Computed values

formula  system  theory  remark  result
dehydrated a-SiO₂ surface carrying free OH groups (1.4 per nm²) alongside strained, exposed Si atoms  C atom (in C7H5CoO2; bonded to O and Co) of reacted CoCp(CO)2 (inserted into a surface Si-O bond), adsorbed at a surface density of 0.69 × 10¹⁴ per cm²  PBEsol ΔSCF on r2SCAN+rVV10 geometries  not checked against measurements; one small patch, and a learned potential made the glass; the surface is metastable, as it has a lower form; other products may be lower; less sure, as electrons probably drifted into a level that the hole pulls down  core-level C 1s binding-energy shift (relative to C bonded to O and Co in gaseous CoCp(CO)2) 0.39 eV
Ru(0001)-p(2×2)-O (θ = 1/4, hcp sites)  C atom (bonded to 2 O and C) of intact adsorbed acetic acid, adsorbed at a surface density of 0.99 × 10¹⁴ per cm²  r2SCAN ΔSCF on r2SCAN+rVV10 geometries  not checked against measurements  core-level C 1s binding-energy shift (relative to C bonded to 2 O and C in gaseous AcOH, after adding the adsorbate-free surface's work function) -2.36 eV; initial-state part of the C 1s shift (relative to C bonded to 2 O and C in gaseous AcOH, after adding the adsorbate-free surface's work function) 1.58 eV; final-state (screening) part of the C 1s shift (relative to C bonded to 2 O and C in gaseous AcOH, after adding the adsorbate-free surface's work function) -3.94 eV